First-principles data

HSE06 predicts that V_P× (8-fold site) in Cu2KP2Rb3 (Pm, monoclinic) (32-atom cell) has a calculated largest spacing between adjacent energy levels near the Fermi level of 0.853 eV, a net spin magnetic moment per cell of 1 μB and a highest spin moment of any atom of 0.022 μB.

PBEsol gives AlRh2Sc3 (P4/mmm, tetragonal) an atomic volume of 17.1 A^3/atom.

HSE06 predicts that GeSi2Ti2V (Cmmm, orthorhombic) (remark: doubtful: it includes the strain energy of another functional's geometry) has a formation enthalpy of -0.47 eV atom⁻¹.

PBEsol gives the AlBa2PPt6(11-20) surface (R-3m, rhombohedral) (9.8 Å film) a WF of 4.40 eV.

HSE06+D3(BJ) gives Ti_V in ordered VCl1.5Br1.5 (P-62m, hexagonal) (25% Ti) a net spin magnetic moment per cell of 7 μB and a highest spin moment of any atom of 2.040 μB.

PBEsol gives Bi3S6Sc (P21/m, monoclinic) an atomic volume of 23.6 A^3/atom.

r2SCAN+SOC predicts that the Ru2V5(100) surface (C2/m, monoclinic) (4.6 Å film) has a WF of 4.08 eV.

r²SCAN gives the AuCu8(110) surface (I4/mmm, tetragonal) (10.9 Å film) a ⟨d_NN⟩ of 2.506 Å, a vertical distance between the film's topmost and bottommost nuclei of 9.149 Å and a minimum nearest-neighbour distance of 2.479 Å.

HSE06 gives the BCa2FN2(001) surface (Pnma, orthorhombic) (9.9 Å film) a CBM depth below vacuum of 1.59 eV.

PET-OMat-S (machine-learned potential) predicts that a neutral Pt-on-Al antisite (next to 6 Al and 6 Cu) in PtCu3Al3 (R3m) (28-atom cell, from the pure elements) has a formation energy of -1.17 eV.

r²SCAN gives Ge_Al in FeSi-type AlPt (1 in 16) a substitution energy of 1.68 eV.

DD-r2SCANH predicts that Si_Ge× (site 1 of 2) in GeSi5 (R3, rhombohedral) (48-atom cell) has a calculated largest spacing between adjacent energy levels near the Fermi level of 0.972 eV and a calculated E_LUMO − E_HOMO of 0.972 eV.